Cl-covered Si(110), reaction H2(g) + Cl* → H* + HCl(g) (exchange with a surface group; the two bonds swap partners) at a surface Si atom, 1.25 nm² cell by transition-state theory on ωB97M-V//r²SCAN+rVV10 with a CCSD(T) cluster correction (remark: not checked against measurements; a higher saddle may lie on the way; includes the strain of a crowded layer) -> log₁₀ of the rate of crossing the barrier from the gas, per free site, in s⁻¹, at p = 1 Torr and T = 400 °C -12.0, log₁₀ of the rate of crossing the barrier from the gas, per free site, in s⁻¹, at p = 1 Torr and T = 600 °C -8.3, log₁₀ of the rate of crossing the barrier from the gas, per free site, in s⁻¹, at p = 1 Torr and T = 800 °C -6.0, log₁₀ of the rate of crossing the barrier from the gas, per free site, in s⁻¹, at p = 1 Torr and T = 1000 °C -4.4
interstitially O-doped (101) twin boundary of C54-TiSi<sub>2</sub>, 1.24 solute atoms per nm², with a the shortest axis and c the longest by DFT-PBEsol (remark: not checked against measurements) -> segregation energy at the most favourable site relative to the corresponding bulk TiSi<sub>2</sub> site, negative if bound -0.37 eV
amorphous oxide with a metal composition of In:Ga:Zn = 4:1:1, O atom (bonded to 4 In at 2.08 to 2.50 Å), defect-free, quenched sample 2 by LAK on r²SCAN geometries (remark: such values missed their lab check; a learned potential made the glass) -> C_Q(¹⁷O) -2.43 MHz
β-Si3N4(0001) with 6.0 NH2 and 6.0 NH per nm², F atom (in F4H2NW; bonded to W; accepting an H bond from N; one of 3 alike) of the adsorbed product of the step N-WF5* + NH3 → N-WF4(NH2)* + HF (earlier: WF6 binds at N-H and loses F as HF), coverage 0.67 per nm² by PBEsol ΔSCF on r²SCAN+rVV10 geometries (remark: its lab check passed, but had no case like this; the product may have lower forms) -> E<sub>B</sub>(F 1s) (adsorbate-free surface E<sub>vac</sub> = 0, calibrated to one experimental line) 688.23 eV
the gas-phase dissociation GaCl3(py)⁻ → GaCl2(py) + Cl⁻, py: pyridine by ωB97M-V//ωB97X-D3(BJ) (remark: not checked against measurements) -> dissociation energy (T = 0 K) 2.27 eV
2H-molybdenum diselenide, W<sub>Mo</sub> defect by DD-RSH-CAM (remark: a further charge may be stable) -> stable dopant charge state q (the only one) 0.00 e
OH/H<sub>2</sub>O-terminated AlN(0001) (3:1 ratio, one ligand on every top Al), etch step *Al + *OH + HF(g) → *Al-F + H2O(g) (HF turning OH into H2O), 1.00 nm² cell by r²SCAN+rVV10 (remark: the polar slab has an unscreened field; the surface is metastable, as it has a lower form) -> r(Al-F) at the TS, bond formed 2.95 Å, r(O-H) at the TS, bond formed 1.27 Å, r(F-H) at the TS, bond broken 1.08 Å, r(O-Al) at the TS, bond broken 1.79 Å, lower bound on the imaginary frequency of the transition state 50 cm-1
amorphous oxide with a metal composition of In:Ga:Zn = 5:1:3, O atom (bonded to 4 In; 3.82 Å from the defect) at interstitial H (charge -1; as a hydroxyl; nearest metals Zn at 2.3 Å, Zn at 2.6 Å, Zn at 2.6 Å, In at 2.7 Å and Ga at 3.0 Å) by DFT-r2SCAN (remark: not checked against measurements; a learned potential made the glass; it may ionize in a larger cell; metals trap two of the electrons, and in HSE06 such forms are almost never as stable as charge +1; without the cell's charged background, about 0.2 eV higher per unit of positive charge; with the core hole its sign may differ) -> initial-state O 1s core-level shift (CLS) from the mean O binding energy in the defect-free film -0.19 eV, O 1s binding energy shift without final-state effects, relative to the same atom in the absence of the defect 0.01 eV
magnesium- and tantalum-codoped wurtzite AlN, with 25% and 12.5% of cation sites occupied, respectively, (0001) film at +3% biaxial strain, one quasi-random Al30Mg12Ta6N48 cell by DFT (LDA) (remark: the same calculation in r2SCAN+rVV10 missed its lab check) -> ε∞ (E ⊥ c) 5.21, high-frequency dielectric constant parallel to the c axis 5.74
HfMoSi in Pnma, No. 62, r2SCAN structure, axes b < a < c by LAK -> v<sub>F</sub> (Fermi-surface average) 4.36 ×10⁵ m/s
aqueous [TeF5(H2O)]⁻, octahedral, singlet by B3LYP-D4/C-PCM with 12 explicit outer waters -> Te–F bond length (avg.) 2.045 Å, Te–water bond distance (avg.) 2.796 Å, number of H-bonds donated to outer-shell waters 2, total number of HBs accepted from the outer solvating waters 6
gaseous HfCl2(NMe2)2⁺, doublet, cation of: dichlorobis(dimethylamido)hafnium by ωB97X-D3(BJ) -> zero-point vibrational energy 4.497 eV